First-principles data

GaAlAs2 (P-4m2) with Cd on 12.5% of the Ga sites (1.4×10²¹ cm⁻³) (ordered alloy, periodic array of neutral dopants, at the undoped r2SCAN lattice, no spin-orbit coupling) was studied in DFT-r2SCAN (remark: not checked against measurements), where its free-hole-to-acceptor ratio p/NA equals 1.

an extra Ni atom in amorphous SrTiO3 (charge 0, mean over cells' lowest sites) was studied in DFT-r2SCAN (remark: not checked against measurements; a learned potential made the glass), where its heat of solution relative to bulk Ni equals 1.59 eV and its solution energy (atomic Ni reference) equals -3.00 eV.

Within r2SCAN+rVV10 with PBEsol's Born charges and ε∞, a (001)-oriented SrTiO₃/SrZrO₃ perovskite superlattice ((3,1) stacking, σ = 0, Pc, pseudocubic setting, a ≤ b, single domain, 0 K, clamped (fixed-strain) response) (remark: this method missed its lab check; the cell is polar, so this may be a frozen ferroelectric's response; its symmetry isn't settled; omits the quantum motion that keeps real SrTiO3 non-polar) is found to have a ⟨εs⟩ of 97.1, a static k value (out of plane) of 89.2, an εs along a of 101, a static relative permittivity along the b axis of 101 and a zero-frequency relative permittivity for E ∥ c of 89.2.

The band of the O-H stretch of hydrogen-bonded OH bonded to two Hf (one mode per cell) at the reacting site after the step O-H* + HfCp2Cl2 → O-Hf(C5H5)2Cl* + HCl on OH-covered monoclinic HfO₂(1̄11) (2.3 terminal OH nm⁻², 2.3 bridging OH nm⁻²) (computational cell 1.3 nm² in area) was studied in rev-vdW-DF2 (remark: not checked against measurements; the product may have lower forms), where its IR intensity per cell with the field normal to the surface equals 78 km/mol.